DFT results

HSE06 hybrid DFT predicts that the boron-vacancy pair (B_Si–V_Si) in zincblende carborundum (ground-state configuration in each charge state) (remark: the spin is unsure; the pair may not be bound; not checked against measurements) has a trace of the relaxation volume tensor for q = -2, E_F at the VBM of -3.3 Å³, a relaxation volume of the defect with charge -2, electron chemical potential at the CBM of -2.5 Å³, a biaxial strain coefficient of the defect formation energy ((001) plane, tensile positive), lowest value over all orientations, charge state -2, Fermi energy at the valence-band edge of 33 meV/%, a biaxial strain coefficient of the defect formation energy ((001) plane, tensile positive), highest value over all orientations, charge state -2, Fermi energy at the valence-band edge of 80 meV/%, a strain derivative of the defect formation energy for uniaxial stress along [110] (tensile strain positive), charge state -2, E_F at the VBM, minimum over defect orientations of 1 meV/% and a formation energy change per unit tensile strain under [110] uniaxial stress, highest value over orientations, q = -2, E_F at the valence band maximum of 55 meV/%.
r2SCAN meta-GGA gives C on O's site next to Lu on Hf's site in monoclinic HfO2 [P21/c] (in its lowest form at each charge) (remark: not checked against measurements) a defect relaxation volume for q = 0 of 7.7 Å³.
r2SCAN meta-GGA gives the nitrogen-vacancy pair (N_i–V_Al) in CuAl [C2/m] (Al vacancy on Wyckoff 4i, NN Cu at 2.43 Å, β = 125°) (remark: probably only metastable against splitting into two defects) a defect relaxation volume (240-site supercell) of 1.9 Å³, a shortest defect–Al distance of 1.93 Å, a distance from the N defect atom to the center of the vacant site of 1.95 Å and a net atomic charge of the N defect atom from Bader analysis of -2.43 e.
r2SCAN meta-GGA gives Sb on Si's site next to interstitial N in diamond cubic Si [Fd-3m] (in its lowest form at each charge) a trace of the relaxation volume tensor for q = +2, E_F at the VBM of 19.1 Å³, a relaxation volume of the defect with charge +2, electron chemical potential at the CBM of 13.4 Å³, a biaxial strain coefficient of the defect formation energy ((001) plane, tensile positive), lowest value over all orientations, charge state +2, Fermi energy at the valence-band edge of -228 meV/%, a biaxial strain coefficient of the defect formation energy ((001) plane, tensile positive), highest value over all orientations, charge state +2, Fermi energy at the valence-band edge of 17 meV/%, a strain derivative of the defect formation energy for uniaxial stress along [110] (tensile strain positive), charge state +2, E_F at the VBM, minimum over defect orientations of -118 meV/% and a formation energy change per unit tensile strain under [110] uniaxial stress, highest value over orientations, q = +2, E_F at the valence band maximum of 78 meV/%.
HSE06 hybrid DFT gives the calcium-beryllium pair (Ca_Ga–Be_i) in gallium(III) nitride (ground-state configuration in each charge state) (remark: not checked against measurements) a trace of the relaxation volume tensor for q = +1, E_F at the VBM of 16.7 Å³, a relaxation volume of the defect with charge +1, electron chemical potential at the CBM of 22.8 Å³, a slope of defect formation energy vs. (001) biaxial tensile strain, charge state +1, Fermi level at VBM of -339 meV/%, a strain derivative of the defect formation energy for uniaxial stress along [100] (tensile strain positive), charge state +1, E_F at the VBM, minimum over defect orientations of -134 meV/% and a formation energy change per unit tensile strain under [100] uniaxial stress, highest value over orientations, q = +1, E_F at the valence band maximum of -77 meV/%.
r2SCAN meta-GGA gives iodine interstitial migration in dititanium nitride [P42/mnm] (I at the maximum of the energy profile for [001] diffusion, with 6 Ti and 6 N as neighbors) (remark: rough, from a coarse k-mesh) a relaxation volume ΔV_rel of 22.3 Å³.
r2SCAN meta-GGA gives He trapped at a vacancy of Si in Mo3Si [Pm-3n] (He next to 2 Mo and 4 Si, one Mo atom moved from its own site to a site of Si) (remark: rough, from a coarse k-mesh) a relaxation volume ΔV_rel of 2.4 Å³.
r2SCAN meta-GGA predicts that the magnesium-vacancy pair (Mg_Be–V_Be) in wurtzite beryllia [P63mc] (lowest-energy structure on the migration pathway) (remark: a rival form or path lies close; not checked against measurements) has a trace of the relaxation volume tensor for q = -2, E_F at the VBM of 13.7 Å³ and a relaxation volume of the defect with charge -2, electron chemical potential at the CBM of -2.1 Å³.
r2SCAN meta-GGA predicts that interstitial He in zinc-blende ZnS [F-43m] (in the lowest form on its migration path) (remark: not checked against measurements) has a defect relaxation volume for q = 0 of 4.5 Å³.
DFT (PBEsol) predicts that indium at an interstitial site in zirconium orthosilicate [I41/amd] (lowest-energy structure on the migration pathway) (remark: not checked against measurements) has a trace of the relaxation volume tensor for q = +1, E_F at the VBM of 17.9 Å³ and a relaxation volume of the defect with charge +1, electron chemical potential at the CBM of 22.0 Å³.
HSE06 hybrid DFT gives the fluorine-nitrogen pair (F_O–N_O) in hafnon (hafnium orthosilicate) (ground-state configuration in each charge state) (remark: not checked against measurements) a trace of the relaxation volume tensor for q = +1, E_F at the VBM of 3.9 Å³ and a relaxation volume of the defect with charge +1, electron chemical potential at the CBM of 7.8 Å³.
HSE06 hybrid DFT predicts that the fluorine-germanium pair (F_O–Ge_Si) in α-quartz silicon dioxide [P3221] (ground-state configuration in each charge state) (remark: not checked against measurements) has a trace of the relaxation volume tensor for q = -1, E_F at the VBM of 4.2 Å³, a relaxation volume of the defect with charge -1, electron chemical potential at the CBM of -12.6 Å³, a slope of defect formation energy vs. (001) biaxial tensile strain, charge state -1, Fermi level at VBM of -18 meV/%, a strain derivative of the defect formation energy for uniaxial stress along [100] (tensile strain positive), charge state -1, E_F at the VBM, minimum over defect orientations of -22 meV/% and a formation energy change per unit tensile strain under [100] uniaxial stress, highest value over orientations, q = -1, E_F at the valence band maximum of 7 meV/%.
HSE06 hybrid DFT predicts that substitutional strontium on the lanthanum site in rhombohedral lanthanum aluminum oxide [R-3c] (ground-state configuration in each charge state) (remark: rough, as the host's stress is far from linear; not checked against measurements) has a trace of the relaxation volume tensor for q = -1, E_F at the VBM of 0.3 Å³, a relaxation volume of the defect with charge -1, electron chemical potential at the CBM of 1.8 Å³, a slope of defect formation energy vs. (001) biaxial tensile strain, charge state -1, Fermi level at VBM of 9 meV/% and a strain sensitivity of the charged-state formation energy at the VBM, q = -1, uniaxial tensile stress along [100], signed per unit tensile strain of 2 meV/%.
HSEsol predicts that the lithium-lithium pair (Li_Zn–Li_Zn) in zinc(II) oxide (ground-state configuration in each charge state) (remark: not checked against measurements) has a trace of the relaxation volume tensor for q = -1, E_F at the VBM of -3.4 Å³, a relaxation volume of the defect with charge -1, electron chemical potential at the CBM of -5.7 Å³, a slope of defect formation energy vs. (001) biaxial tensile strain, charge state -1, Fermi level at VBM of 42 meV/%, a strain derivative of the defect formation energy for uniaxial stress along [100] (tensile strain positive), charge state -1, E_F at the VBM, minimum over defect orientations of 9 meV/% and a formation energy change per unit tensile strain under [100] uniaxial stress, highest value over orientations, q = -1, E_F at the valence band maximum of 16 meV/%.
r2SCAN meta-GGA gives interstitial O next to a vacancy of Al in Al3Ti [I4/mmm] (vacancy on the 2b Al site, in a hole beside the vacant site, D022 structure) a defect relaxation volume (256-site supercell) of 3.0 Å³, a shortest defect–Al distance of 1.94 Å, a distance from the O defect atom to the center of the vacant site of 2.01 Å and a net atomic charge of the O defect atom from Bader analysis of -1.68 e.
r2SCAN meta-GGA predicts that platinum at an interstitial site in cubic yttrium(III) oxide [Ia-3] (lowest-energy structure on the migration pathway) (remark: not checked against measurements) has a defect relaxation volume for q = 0 of 21.4 Å³.
DD-r2SCAN predicts that C on P's site next to interstitial H in zinc-blende InP [F-43m] (in its lowest form at each charge) has a defect relaxation volume for q = 0 of -7.4 Å³, a dE_f/dε for biaxial strain in the (001) plane, tension positive, q = 0 of 30 meV/%, a rate of change of the formation energy with uniaxial-stress tensile strain along [110], q = 0, lowest value over orientations of -1 meV/% and a dE_f/dε for uniaxial stress ∥ [110] (ε > 0 in tension, q = 0, max. over orientations) of 30 meV/%.
HSE06 hybrid DFT predicts that N on O's site next to interstitial Ga in beta-Ga2O3 [C2/m] (in its lowest form at each charge) (remark: not checked against measurements) has a defect relaxation volume for q = 0 of 21.9 Å³, a dE_f/dε for biaxial strain in the (001) plane, tension positive, q = 0 of -278 meV/% and a ∂E_form/∂ε for [100] uniaxial loading with free lateral relaxation, tensile strain positive, charge 0 of -66 meV/%.
r2SCAN meta-GGA gives Ge on Ta's site next to a vacancy of Ta in Ta [Im-3m] (in the lowest form on its migration path) (remark: the same calculation in PBEsol missed its lab check) a relaxation volume ΔV_rel of -11.8 Å³.
HSE06 hybrid DFT predicts that the magnesium-yttrium pair (Mg_Al–Y_Al) in corundum (aluminium oxide) (ground-state configuration in each charge state) (remark: not checked against measurements) has a trace of the relaxation volume tensor for q = +1, E_F at the VBM of 19.1 Å³ and a relaxation volume of the defect with charge +1, electron chemical potential at the CBM of 27.3 Å³.
HSE06 hybrid DFT predicts that the hafnium-silicon pair (Hf_Si–Si_N) in beta-trisilicon tetranitride (ground-state configuration in each charge state) (remark: not checked against measurements) has a defect relaxation volume for q = 0 of 14.1 Å³.
HSE06 hybrid DFT predicts that C on O's site next to Mo on In's site in bixbyite In2O3 [Ia-3] (in its lowest form at each charge) (remark: not checked against measurements) has a trace of the relaxation volume tensor for q = +1, E_F at the VBM of -1.9 Å³, a relaxation volume of the defect with charge +1, electron chemical potential at the CBM of 4.1 Å³, a biaxial strain coefficient of the defect formation energy ((001) plane, tensile positive), lowest value over all orientations, charge state +1, Fermi energy at the valence-band edge of 17 meV/%, a biaxial strain coefficient of the defect formation energy ((001) plane, tensile positive), highest value over all orientations, charge state +1, Fermi energy at the valence-band edge of 25 meV/%, a strain derivative of the defect formation energy for uniaxial stress along [110] (tensile strain positive), charge state +1, E_F at the VBM, minimum over defect orientations of -19 meV/% and a formation energy change per unit tensile strain under [110] uniaxial stress, highest value over orientations, q = +1, E_F at the valence band maximum of 30 meV/%.
RPBE predicts that the indium-vacancy pair (In_Co–V_Co) in hcp cobalt metal [P63/mmc] (lowest-energy structure on the migration pathway) (remark: a rival form or path lies close; this method missed its lab check) has a relaxation volume ΔV_rel of 6.0 Å³.
HSEsol predicts that the hafnium-magnesium pair (Hf_Al–Mg_Al) in aluminium nitride (ground-state configuration in each charge state) (remark: not checked against measurements) has a trace of the relaxation volume tensor for q = -1, E_F at the VBM of 13.6 Å³, a relaxation volume of the defect with charge -1, electron chemical potential at the CBM of 6.7 Å³, a slope of defect formation energy vs. (001) biaxial tensile strain, charge state -1, Fermi level at VBM of -437 meV/%, a strain derivative of the defect formation energy for uniaxial stress along [100] (tensile strain positive), charge state -1, E_F at the VBM, minimum over defect orientations of -154 meV/% and a formation energy change per unit tensile strain under [100] uniaxial stress, highest value over orientations, q = -1, E_F at the valence band maximum of -153 meV/%.